Calculated properties

| formula | space group | method | result |
|---|---|---|---|
| Cr₂ZrO₈ | Pmn2₁, orthorhombic | r2SCAN meta-GGA | mean Bader basin volume (Cr) 7.3 Å³; mean Bader basin volume (Zr) 10.3 Å³; mean Bader basin volume (O) 17.8 Å³ |
| BaIr₂Ge₂ | P2₁/c, monoclinic | r2SCAN meta-GGA | mean Bader basin volume (Ba) 26.2 Å³; mean Bader basin volume (Ir) 24.2 Å³; mean Bader basin volume (Ge) 17.6 Å³ |
| Cr₂GaC | R3m, rhombohedral | r2SCAN meta-GGA | mean Bader basin volume (Cr) 9.9 Å³; mean Bader basin volume (Ga) 16.1 Å³; mean Bader basin volume (C) 9.7 Å³ |
| Ti₃Se₄ | P6₃/m, hexagonal | r2SCAN meta-GGA | mean Bader basin volume (Ti) 10.4 Å³; mean Bader basin volume (Se) 28.2 Å³ |
| AgAu₂GaTe₄ | I4̄2m, tetragonal | r2SCAN+rVV10 | mean Bader basin volume (Ag) 24.3 Å³; mean Bader basin volume (Au) 28.4 Å³; mean Bader basin volume (Ga) 18.6 Å³; mean Bader basin volume (Te) 34.6 Å³ |
| HfAgAu | I4mm, tetragonal | r2SCAN meta-GGA | mean Bader basin volume (Hf) 14.1 Å³; mean Bader basin volume (Ag) 18.6 Å³; mean Bader basin volume (Au) 22.3 Å³ |
| Y₄Pd₃Si | Pmm2, orthorhombic | r2SCAN meta-GGA | mean Bader basin volume (Y) 16.4 Å³; mean Bader basin volume (Pd) 28.8 Å³; mean Bader basin volume (Si) 28.1 Å³ |
| cubic LaCoO₃ | Pm3̄m, cubic | r2SCAN+U | mean Bader basin volume (La) 16.7 Å³; mean Bader basin volume (Co) 6.7 Å³; mean Bader basin volume (O) 10.4 Å³ |
| BaIn₂Br₆ | R3, rhombohedral | r2SCAN+rVV10 | mean Bader basin volume (Ba) 29.2 Å³; mean Bader basin volume (In) 22.7 Å³; mean Bader basin volume (Br) 35.1 Å³ |
| ordered Ba₀.₅Sr₀.₅S | R3̄m, rhombohedral | r2SCAN+rVV10 | mean Bader basin volume (Ba) 27.0 Å³; mean Bader basin volume (Sr) 19.4 Å³; mean Bader basin volume (S) 36.5 Å³ |
| KFePt₃O₈ | Cm, monoclinic | r2SCAN meta-GGA | mean Bader basin volume (K) 18.6 Å³; mean Bader basin volume (Fe) 7.8 Å³; mean Bader basin volume (Pt) 12.7 Å³; mean Bader basin volume (O) 11.6 Å³ |
| CuAu2Zn | I4/mmm | r2SCAN meta-GGA | mean Bader basin volume (Cu) 11.2 Å³; mean Bader basin volume (Au) 19.0 Å³; mean Bader basin volume (Zn) 10.9 Å³ |
| cubic CsFeO₂ | - | r2SCAN+U | mean Bader basin volume (Cs) 33.5 Å³; mean Bader basin volume (Fe) 9.3 Å³; mean Bader basin volume (O) 17.5 Å³ |
| La2NiPdO6 | P21/c | r2SCAN+U | mean Bader basin volume (La) 17.4 Å³; mean Bader basin volume (Ni) 8.2 Å³; mean Bader basin volume (Pd) 10.6 Å³; mean Bader basin volume (O) 11.6 Å³ |
| C8H4N2S2 | P21/c | r2SCAN+rVV10 | mean Bader basin volume (C) 9.6 Å³; mean Bader basin volume (H) 6.0 Å³; mean Bader basin volume (N) 16.2 Å³; mean Bader basin volume (S) 24.2 Å³ |
| Nb2C | Pbcn | r2SCAN meta-GGA | mean Bader basin volume (Nb) 15.2 Å³; mean Bader basin volume (C) 11.6 Å³ |
| Sc₆SnBi₂Te₃ | C2/m, monoclinic | r2SCAN+rVV10 | mean Bader basin volume (Sc) 12.6 Å³; mean Bader basin volume (Sn) 38.5 Å³; mean Bader basin volume (Bi) 39.6 Å³; mean Bader basin volume (Te) 38.8 Å³ |
| La₂NiAl₇ | I4₁md, tetragonal | r2SCAN meta-GGA | mean Bader basin volume (La) 23.1 Å³; mean Bader basin volume (Ni) 27.4 Å³; mean Bader basin volume (Al) 18.3 Å³ |
| Ag₃O | P2₁/m, monoclinic | r2SCAN meta-GGA | mean Bader basin volume (Ag) 16.5 Å³; mean Bader basin volume (O) 10.8 Å³ |
| C₃₀H₂₄CoN₄O₈ | P1̄, triclinic | r2SCAN+rVV10 | mean Bader basin volume (N) 12.7 Å³; mean Bader basin volume (H) 5.2 Å³; mean Bader basin volume (Co) 9.2 Å³; mean Bader basin volume (C) 9.5 Å³; mean Bader basin volume (O) 16.7 Å³ |
| La₂Ag₃InGa₄ | P4̄m2, tetragonal | r2SCAN meta-GGA | mean Bader basin volume (La) 23.7 Å³; mean Bader basin volume (Ag) 22.6 Å³; mean Bader basin volume (In) 23.2 Å³; mean Bader basin volume (Ga) 19.5 Å³ |
| C8H12MnN2O4S | Pmc21 | r2SCAN+rVV10 | mean Bader basin volume (N) 12.6 Å³; mean Bader basin volume (H) 5.9 Å³; mean Bader basin volume (Mn) 10.4 Å³; mean Bader basin volume (C) 10.5 Å³; mean Bader basin volume (O) 15.5 Å³; mean Bader basin volume (S) 3.5 Å³ |
| Ca₃Ag₉Al₂ | Immm, orthorhombic | r2SCAN meta-GGA | mean Bader basin volume (Ca) 14.8 Å³; mean Bader basin volume (Ag) 24.4 Å³; mean Bader basin volume (Al) 15.3 Å³ |
| YAu₈In₂ | C2/m, monoclinic | r2SCAN meta-GGA | mean Bader basin volume (Y) 13.4 Å³; mean Bader basin volume (Au) 20.5 Å³; mean Bader basin volume (In) 16.3 Å³ |